DFT results

Task: estimate the r²SCAN result for Co2Zn3 in P4132.
Answer: modulus of rigidity 61 GPa and modulus of elasticity 159 GPa

Task: estimate the r²SCAN result for Bi2Zr9N6 in P-62m.
Answer: modulus of rigidity 79 GPa and modulus of elasticity 203 GPa

Q: What does r²SCAN give for orthorhombic Al2 Bi1 O6 Y1 in Pmc2<sub>1</sub>, orthorhombic?
A: The modulus of rigidity is 114 GPa and the modulus of elasticity is 287 GPa.

Task: estimate the r²SCAN result for rhombohedral Hf3 Li2 N4 in R-3m, rhombohedral.
Answer: modulus of rigidity 143 GPa and modulus of elasticity 342 GPa

Task: estimate the r²SCAN result for rhombohedral Al1 Li1 Mg2 S1 Se2 Te1 in R-3m, rhombohedral.
Answer: modulus of rigidity 19 GPa and modulus of elasticity 49 GPa

Task: estimate the r²SCAN result for orthorhombic O4 Ta1 Tl3 in Imm2, orthorhombic.
Answer: modulus of rigidity 12 GPa and modulus of elasticity 31 GPa

Q: What does r²SCAN give for RuPt in P4/mmm?
A: The modulus of rigidity is 139 GPa and the modulus of elasticity is 362 GPa.

Task: estimate the r²SCAN result for monoclinic Hf7 O32 Sr16 Tl1 in P2/m, monoclinic.
Answer: modulus of rigidity 54 GPa and modulus of elasticity 142 GPa

Q: What does r²SCAN give for tetragonal Pt3 Sc4 Sn1 in P4/mmm, tetragonal?
A: The modulus of rigidity is 38 GPa and the modulus of elasticity is 103 GPa.

Q: What does r²SCAN give for tetragonal As1 Co2 Hf2 Sb1 in I-42d, tetragonal?
A: The modulus of rigidity is 91 GPa and the modulus of elasticity is 230 GPa.

Task: estimate the r2SCAN+U result for orthorhombic Mn15 O16 in Immm, orthorhombic.
Answer: modulus of rigidity 64 GPa and modulus of elasticity 168 GPa

Q: What does r²SCAN give for hexagonal Be2 Co3 U1 in P6/mmm, hexagonal?
A: The modulus of rigidity is 96 GPa and the modulus of elasticity is 236 GPa.

Q: What does r2SCAN+U+rVV10 give for monoclinic Cu1 La3 O6 in P2/m, monoclinic?
A: The modulus of rigidity is 57 GPa and the modulus of elasticity is 149 GPa.

Task: estimate the r²SCAN result for YBiO4 in P2/c.
Answer: modulus of rigidity 42 GPa and modulus of elasticity 115 GPa

Task: estimate the r²SCAN result for tetragonal Cu2 Ge1 Si1 Ti2 in I4mm, tetragonal.
Answer: modulus of rigidity 89 GPa and modulus of elasticity 223 GPa

Task: estimate the GGA-PBEsol result for Ba2PtAu2 in Cmcm.
Answer: modulus of rigidity 16 GPa and modulus of elasticity 44 GPa

Q: What does r²SCAN give for hexagonal Sc5 Si3 in P6<sub>3</sub>/mcm, hexagonal?
A: The modulus of rigidity is 77 GPa and the modulus of elasticity is 180 GPa.

Task: estimate the r2SCAN+U result for monoclinic Fe1 Mn2 Na1 O6 in C2/m, monoclinic.
Answer: modulus of rigidity 41 GPa and modulus of elasticity 102 GPa

Q: What does r²SCAN give for orthorhombic Al2 As5 Ga3 S5 Zn5 in Pmm2, orthorhombic?
A: The modulus of rigidity is 40 GPa and the modulus of elasticity is 103 GPa.

Q: What does r²SCAN give for Mg2AuI5 in C2/m?
A: The modulus of rigidity is 5 GPa and the modulus of elasticity is 12 GPa.

Task: estimate the r²SCAN result for rhombohedral Ir3 O14 Pb4 W1 in R-3m, rhombohedral.
Answer: modulus of rigidity 84 GPa and modulus of elasticity 214 GPa

Task: estimate the r2SCAN+rVV10 result for Ca2AsI in R-3m.
Answer: modulus of rigidity 23 GPa and modulus of elasticity 57 GPa

Q: What does r²SCAN give for ZrNb3N4 in Pm-3m?
A: The modulus of rigidity is 145 GPa and the modulus of elasticity is 377 GPa.

Task: estimate the r²SCAN result for VReSi4 in Cmmm.
Answer: modulus of rigidity 195 GPa and modulus of elasticity 453 GPa

Task: estimate the r²SCAN result for orthorhombic Ir2 Re1 Ta1 in Pmm2, orthorhombic.
Answer: modulus of rigidity 184 GPa and modulus of elasticity 469 GPa

Q: What does r²SCAN give for TaV4C5 in I4/m?
A: The modulus of rigidity is 211 GPa and the modulus of elasticity is 517 GPa.

Task: estimate the r2SCAN+rVV10 result for Li2CdSiSe4 in Pmn21.
Answer: modulus of rigidity 15 GPa and modulus of elasticity 40 GPa

Task: estimate the r²SCAN result for tetragonal Ba2 Cu2 La2 O11 Ti2 in P4/mmm, tetragonal.
Answer: modulus of rigidity 82 GPa and modulus of elasticity 208 GPa

Task: estimate the r²SCAN result for Li3LaN2 in P-3m1.
Answer: modulus of rigidity 67 GPa and modulus of elasticity 164 GPa

Q: What does r²SCAN give for rhombohedral Al1 Cu1 F6 in R-3, rhombohedral?
A: The modulus of rigidity is 59 GPa and the modulus of elasticity is 131 GPa.

Task: estimate the r2SCAN+D4 result for orthorhombic Hf1 Se5 in Cmcm, orthorhombic.
Answer: modulus of rigidity 14 GPa and modulus of elasticity 37 GPa

Q: What does r²SCAN give for tetragonal Ag6 In1 Mg1 in P4/mmm, tetragonal?
A: The modulus of rigidity is 26 GPa and the modulus of elasticity is 72 GPa.